We ran r2SCAN+rVV10 on a full inhibitor layer of butylsilane (bound by SiH3(nBu) + H* → SiC4H11* + H2) on amorphous HfO$_{2}$ surface with an OH density of 6.7 nm⁻² (1.19 nm² cell, 4.2 molecules per nm²) (remark: one patch of a glass that a learned potential made; this layer may not form) and found that its average Si-O distance in the surface bonds is 1.65 Å, its mean q$_{B}$ of the largest adsorbed fragment of each molecule is 0.83 e and its Δμ per cell vs. the uninhibited surface (positive for positive end outward) is -0.13 e Å.